[HSE06] TiTaAl intermetallic (P6_3/mmc), (10-10) facet, 3.9 Å film: work function φ = 3.88 eV
[HSE06] Hf3Si2 (hafnium silicide) (P4/mbm), (100) facet, 17.4 Å film: work function φ = 3.85 eV
[PBEsol] NbPt (Pmma), (100) surface, 4.6 Å film: work function φ = 4.79 eV
[LDA] CaMg2Cu2, (010) film, about 9 Å thick (on the ordered crystal's own axes), with Cd for the outermost Mg: work function φ = 3.57 eV
[HSE06] HfTaNb (I4mm), (100) surface, 5.0 Å film: work function φ = 3.49 eV
[PBEsol] Ag2V3S6Te (P-62m), (10-10) facet, 14.1 Å film: work function φ = 4.60 eV
[HSE06] WNi2 intermetallic (Immm), (110) facet, 6.4 Å film: work function φ = 5.02 eV
[r²SCAN] Au5Ag2 (C2/c), (001) surface, 3.7 Å film: work function φ = 4.65 eV
[BEEF-vdW] dihafnium sulfide (Hf2S) (P6_3/mmc), (11-20) facet, 5.0 Å film: work function φ = 3.74 eV
[HSE06] SrPt2In2 intermetallic (C2/m), (010) facet, 8.8 Å film: work function φ = 3.74 eV
[HSE06] LuAu3, (100) film, about 7 Å thick: work function φ = 4.10 eV
[PBEsol] platinum monosilicide (PtSi), (100) slab, about 8 Å thick, with Ge for the outermost Si: work function φ = 4.86 eV
[vdW-DF2] YHfIr2 intermetallic (P4/mmm), (110) facet, 9.1 Å film: work function φ = 4.21 eV
[HISS] CaIn2Ga2 (I4/mmm), (100) surface, 4.6 Å film: work function φ = 4.18 eV
[r²SCAN] ordered ZrIn0.5Al0.5 (I-4m2), (100) facet, 6.2 Å film: work function φ = 3.78 eV
[OFR2] SrRu2Ge2 (strontium ruthenium germanide) (I4/mmm), (101) facet, 11.9 Å film: work function φ = 4.45 eV
[r²SCAN] Ba6NO3F2 (C2/m), (010) facet, 17.6 Å film: work function φ = 2.36 eV
[vdW-DF3-opt1] Cu2SiSe4 (I-42m), (101) facet, 18.9 Å film: work function φ = 5.64 eV
[r2SCAN+SOC] W2RuPt intermetallic (I4/mmm), (100) facet, 5.8 Å film: work function φ = 4.70 eV
[HSE06] RuCoCu intermetallic (P-3m1), (10-10) facet, 6.7 Å film (remark: doubtful: the run may have ended in a false, metastable or unconverged electronic or spin state): work function φ = 4.38 eV
[r²SCAN] Hf2CrN3 (hafnium chromium nitride) (Immm), (001) facet, 13.8 Å film: work function φ = 3.75 eV
[r²SCAN] NbNiSi (Pnma), (001) surface, 3.5 Å film: work function φ = 4.10 eV
[PBEsol] PdNiIn3 intermetallic (P-3m1), (10-10) facet, 11.5 Å film: work function φ = 4.46 eV
[PBEsol] Hf5CN4 (I4/mmm), (110) facet, 9.0 Å film: work function φ = 2.40 eV
[HSE12] Sr6ZnBi2 intermetallic (P-62m), (10-10) facet, 15.3 Å film: work function φ = 2.50 eV
[r2SCAN+rVV10] ordered GeS1.5Te0.25Se0.25, two-dimensional structure (remark: doubtful): work function φ = 5.42 eV
[r²SCAN] La2Ta2O5Se2 (I4/mmm), (101) surface, 4.0 Å film: work function φ = 2.87 eV
[r²SCAN] RuIr4 (R-3m), (10-11) surface, 4.7 Å film: work function φ = 5.36 eV
[mBEEF] Mg2Au3Ag3 intermetallic (Immm), (010) facet, 9.6 Å film: work function φ = 4.41 eV
[WC] TiNi2Sn (Fm-3m), (110) surface, 6.4 Å film: work function φ = 4.19 eV
[r2SCAN+SOC] Ba2CuN2 (barium copper nitride) (I4/mmm), (100) facet, 4.0 Å film: work function φ = 1.49 eV
[PBEsol] Sc2W2C3 (C2/m), (110) surface, 9.1 Å film: work function φ = 2.94 eV